Calculations on thermal ALD of Mo on Mo(110) from Mo(PhEt)2, then O3, then H2 (doses: 10 Pa for 2 s then 100 Pa for 10 s then 100 Pa for 10 s, with 5 s purges, PhEt: ethylbenzene) with a mean-field microkinetic model on rev-vdW-DF2 (worse than guessing on published processes) (remark: this model missed its lab check; the model has no sink for the precursor's carbon, so any that stays limits growth; saturation is unsure, as dense layers rebuild the surface; by-products leave only because the model's crowding weakens their binding; self-limited growth, with solid MoO2 favoured) yield a net Mo growth per cycle (300 °C) of 1.1 atoms/nm².